the reaction HI* → H* + I* on Mo/Si-terminated tetragonal MoSi2(110) / r²SCAN+rVV10//rev-vdW-DF2 (remark: not checked against measurements) / ΔE of reaction with adsorbates at infinite separation: -1.22 eV
HF_ads → F_ads + H_ads on Ni$_2$Al$_3$(10-11), Al-terminated / rev-vdW-DF2 (remark: not checked against measurements) / ΔE of reaction with adsorbates at infinite separation: -2.16 eV
fluorinated (0001)-oriented alpha-phase Al$_2$O$_3$, fluorine areal density 15.3×10¹⁴ cm⁻², ligand transfer F* + SiBr4 → Br* + SiFBr3, which hands Br to a top Al atom (originally bonded to 3 O and 3 F), in-plane supercell area: 1.37 nm2 / ωB97M-V//r²SCAN+rVV10 (remark: not checked against measurements; a surface atom is also pulled from its site; the product has a lower form) / ΔE$_{rxn}$ (separated reactants → separated products): 2.22 eV / desorption energy (E$_{des}$) of the gas-phase product: 0.46 eV
the reaction CH3NC(CH2)N* → CH3NC(CH)N* + H* on Al/Cu-terminated θ-CuAl2(101) / r²SCAN+rVV10//rev-vdW-DF2 (remark: not checked against measurements) / ΔE of reaction with adsorbates at infinite separation: -0.26 eV
amorphous WO3, reaction W-O + HBr → W-Br + H-O of one molecule with one W-O bond, at one 1.91 Å bond picked as typical, with the attacked W bonded to 5 O, and the leaving O to 2 W at an angle of 108° to the bond / r²SCAN+rVV10 (remark: this method missed its lab check on reaction energies; a learned potential made the glass; its cells are open ones, with large voids; the search is unsure in glasses with a metal; the attacked bond doesn't fully break) / ΔE$_{rxn}$ (vs. free molecule + empty glass, negative = favourable): -0.43 eV
the reaction Al(C2H5)3F* + ZrF3* → Al(C2H5)2F* + Zr(C2H5)F3* on Al-terminated D023-ZrAl3(110) / RPBE//rev-vdW-DF2 (remark: this method puts whole depositions too far uphill) / ΔE of reaction with adsorbates at infinite separation: -0.47 eV
Si(100)-2×1 with the dangling bond of every dimer atom saturated by one F, etch step (*Si)2CF2 + HF(g) → (*Si)CHF2 + *SiF (HF breaking the C-Si back bond; once the site has reacted with 1 F2; C in place of the reacting Si atom), lateral cell size: 1.18 nm² / HSE06-D3(BJ)//r²SCAN+rVV10 (remark: not checked against measurements) / E(product) − E(separated reactants) at the best site found: -1.19 eV
bare InP(110) surface, etch step (*Br)(*P)InBr2 → the surface without it + InBr3(g) (InBr3 leaving; once the site has reacted with 3 Br2), in-plane supercell area: 1.47 nm2 / r²SCAN+rVV10 (remark: not checked against measurements) / ΔE$_{rxn}$ (to separated products): 1.55 eV / desorption energy (E$_{des}$) of the gas-phase product: 2.00 eV
decomposition of *CCHCHCCHC to *CCHCHC and *CHC on CO-modified Rh(111) (CO coverage 4.0 nm⁻²), periodic surface cell of 1.01 square nanometres / optB88-vdW//rev-vdW-DF2 (remark: not checked against measurements) / ΔE of reaction with adsorbates at infinite separation: 0.34 eV
bixbyite-structure In$_2$O$_3$(111) surface hydroxylated with 3.4 bridge-bonded OH per nm², reaction O-H* + O-In(NMe2)2* → (O)2In(NMe2)* + HNMe2 (later ligand exchange; following O-H* + In(NMe2)3 → O-In(NMe2)2* + HNMe2; the grafted In is bonded to two O of the surface), 1.78 nm² simulation cell / r²SCAN+rVV10 (remark: not checked against measurements; other bonds change too) / reaction energy with products at infinite separation: 2.18 eV / E$_{des}$ of the gaseous product: 2.18 eV
reaction Ti(CH3NCH2)(N(CH3)2)* → Ti(N(CH3)2)* + CH3NCH2* on Si/Ti-terminated Ti5Si3(0001) / rev-vdW-DF2 (remark: this method puts whole depositions too far uphill; the program warned about an electronic state) / ΔE of reaction with adsorbates at infinite separation: 0.35 eV
*SiClF$_3$ → *SiF$_3$ + *Cl on the Co/Si-terminated CoSi$_2$(110) facet / rev-vdW-DF2 (remark: not checked against measurements) / ΔE of reaction with adsorbates at infinite separation: -0.79 eV
step HBr* → Br* + H* on the Si-terminated Mo$_3$Si(110) surface with a Br precoverage of 7.4 nm⁻², periodic surface cell of 1.35 square nanometres / rev-vdW-DF2 (remark: not checked against measurements) / ΔE of reaction with adsorbates at infinite separation: -0.09 eV
amorphous SiBCN with 8% H (modelled as Si28B24N54C8H10), reaction B-C + CH3OH → B-OCH3 + H-C of one molecule with one B-C bond, at one 1.64 Å bond picked for a low transition state, with the attacked B bonded to 1 N and 2 C, and the leaving C to 2 B and 2 Si at angles of 91°, 117° and 121° to the bond / r²SCAN+rVV10 (remark: this method missed its lab check on reaction energies; the glass is a bond-switching model; this glass's gap and easiest reactions may be those of defects; the molecule splits at another bond first) / ΔE$_{rxn}$ (vs. free molecule + empty glass, negative = favourable): -2.08 eV
dissociation of adsorbed CHCCCHO into adsorbed CHCCCO and H on Ir(100) / r²SCAN+rVV10//rev-vdW-DF2 (remark: not checked against measurements) / ΔE of reaction with adsorbates at infinite separation: -0.11 eV
dissociation of adsorbed SiH$_3$Cl into adsorbed SiH$_2$Cl and H on Co/Si-terminated CoSi(100) at a preadsorbed Si coverage of 13.7 nm⁻², periodic surface cell of 1.17 square nanometres / optB88-vdW//rev-vdW-DF2 (remark: not checked against measurements) / ΔE of reaction with adsorbates at infinite separation: -0.99 eV
Hf(NH)Br$_4$* dissociation into HfBr$_4$* and NH* on the Hf/N-terminated HfN(100) surface / optB88-vdW//rev-vdW-DF2 (remark: this method puts whole depositions too far uphill) / ΔE of reaction with adsorbates at infinite separation: 0.91 eV
H/Si(001)-(2×1), reaction Si(SiH3)4(g) + H* → Si(SiH3)3* + SiH4(g) (exchange with a surface group; the two bonds swap partners) at a surface Ge atom next to Ge, 2.36 nm² simulation cell / r²SCAN+rVV10 (remark: not checked against measurements) / ΔE$_{rxn}$ from the separated reactants to the separated products: -0.65 eV
β-Si3N4(0001) with 6.0 Cl and 6.0 NH per nm², etch step (*N)2(*NH)SiCl + HF(g) + NH3(g) → (*N)2SiClF + *NH2 + NH3(g) (HF breaking the Si-N back bond (to *NH), with NH3 as the proton's relay), 1.50 nm² cell / HSE06-D3(BJ)//r²SCAN+rVV10 with a CCSD(T) cluster correction (remark: not checked against measurements; other bonds change too; the path runs on past a lower adduct) / ΔE (separated reactants → separated products): 1.51 eV / reaction energy ΔE$_r$ (free reactants to adsorbed products, desorption excluded): 1.32 eV / desorption energy of the gas-phase product: 0.19 eV
hydroxylated (101) surface of α-cristobalite SiO$_2$, 4.9 OH nm⁻², all single silanols, reaction O-Sb(NMe2)2* + H → O-Sb(NMe2)* + HNMe2 (ligand's removal by a hydrogen atom; following O-H* + Sb(NMe2)3 → O-Sb(NMe2)2* + HNMe2; the grafted Sb is bonded to one O of the surface), 1.63 nm² simulation cell / HSE06-D3(BJ)//r²SCAN+rVV10 (remark: not checked against measurements) / ΔE$_{rxn}$ from the separated reactants to the separated products: -1.43 eV
H-terminated InN(0001)-(2×2) with N adatoms, reaction NH2(g) + H* → NH3(g) (abstraction by a radical) at a surface N adatom, 1.30 nm² simulation cell / rev-vdW-DF2//r²SCAN+rVV10 (remark: not checked against measurements) / ΔE$_{rxn}$ from the separated reactants to the separated products: -0.20 eV / E(adsorbed products) − E(separated reactants), before desorption: -0.87 eV / E$_{des}$ of the gaseous product: 0.66 eV
bare MgO(100) surface, ligand transfer O* + Hacnac → O-H* + acnac* (acnac = 4-iminopent-2-en-2-olate), which hands acnac to a top Mg atom (originally bonded to 5 O), in-plane supercell area: 1.41 nm2 / rev-vdW-DF2//r²SCAN+rVV10 (remark: not checked against measurements; the ligand ends on another atom) / reaction energy ΔE$_r$ from the isolated reactants to the product: -0.63 eV
amorphous silicon nitride with excess silicon and 13 at.% incorporated H (SiN:H, simulated as Si$_{52}$N$_{56}$H$_{16}$), reaction Si-N + HBr → Si-Br + H-N of one molecule with one Si-N bond, minimum over the sampled bonds of this type / r²SCAN on r²SCAN+rVV10 geometries (remark: the same calculation in r2SCAN+rVV10 missed its lab check on reaction energies; the glass is a bond-switching model; the attacked bond doesn't fully break) / ΔE$_{rxn}$ (vs. free molecule + empty glass, negative = favourable): -0.32 eV
dissociation of adsorbed SiH$_3$Cl into adsorbed SiH$_3$ and adsorbed Cl on the Si-terminated (111) surface of NiSi$_2$ precovered with 9.5 Cl per nm², periodic surface cell of 1.15 square nanometres / rev-vdW-DF2 (remark: not checked against measurements; the surface itself rearranges; the layer rearranges into a higher form than its reference, and a lower one may exist) / ΔE of reaction with adsorbates at infinite separation: 1.19 eV